DFT results

1. Cu5AgCo [R3m]: EAM (force field) volume 12.7 Å3/atom
2. Mn4MgS3Se2 [R3m], using the MgCd4S3Se2 cell parameters: HSE12 largest single-site spin moment (m_max) 4.679 μ_B
3. Mg2SnSr2Se5 [I4mm]: r²SCAN ΔE_f -1.51 eV atom⁻¹
4. AgRh5 [Cmmm]: r²SCAN+rVV10 volume 14.1 Å3/atom
5. Ga5CoFe4 [P4/mmm], biaxial ε_∥ = +2%, (001) plane: GGA-PBEsol density of states within about 0.2 eV of the Fermi energy 0.974 states/eV per atom, spin polarisation in the vicinity of the Fermi level -66.77 %, largest single-site spin moment (m_max) 0.818 μ_B, strain energy E_s 6.466 meV atom⁻¹, mean biaxial stress (tension positive) 4.587 GPa
6. VFeIrNi [Pmmm], +0.5% biaxial strain in the (001) plane: GGA-PBEsol (remark: doubtful) maximum distance from V to its first-shell neighbors 2.580 Å, strain along the (001) plane normal -0.462 %
7. Cu4PbCaO6 [P21/m]: r²SCAN+rVV10 volume 12.9 Å3/atom
8. WMn3O8 [P2]: r²SCAN (remark: not the ground state) ΔE_f -2.13 eV atom⁻¹
9. Ti4FeAl2O [P-3m1]: GGA-PBEsol magnetic moment 0.01 μB per atom
10. ordered PbS0.2Te0.4Se0.4 [Imm2], +1% uniaxial deformation along [010]: HSE volume 31.1 Å3/atom
11. Ir2NiCuAl2 [P4mm]: GGA-PBEsol ΔE_f -0.52 eV atom⁻¹
12. InZnCe [P63/mmc], biaxial ε_∥ = +2.25%, (11-20) plane: HSEsol computed electronic band gap 0.00 eV
13. PtSi [C2/m]: r²SCAN density of states within about 0.2 eV of the Fermi energy 0.273 states/eV per atom, modulus of rigidity (Hill average) 37.00 GPa, Hill-averaged Young's modulus 103.5 GPa, ν_H 0.398, longitudinal acoustic velocity (polycrystalline average) 4.312 km/s, S-wave velocity of the polycrystalline material 1.774 km/s
14. LiAlSiGeO6 [P2], +1% biaxial strain in the (010) plane, other dimensions held: GGA-PBEsol directionally averaged hole effective mass (harmonic mean) 2.502 m_0, strain energy E_s 2.170 meV atom⁻¹, mean biaxial stress (tension positive) 2.525 GPa
15. orthorhombic SiSe2, biaxial ε_∥ = -3%, (001) plane: MACE-MPA-0+D3(BJ) (machine-learned potential) lowest zone-centre optic mode frequency (negative when imaginary) 51.69 1/cm
16. ordered PbMgS0.5Se1.5 [P4mm], biaxial ε_∥ = +1.5%, (110) plane: PET-OMat-S (machine-learned potential) volume 25.9 Å3/atom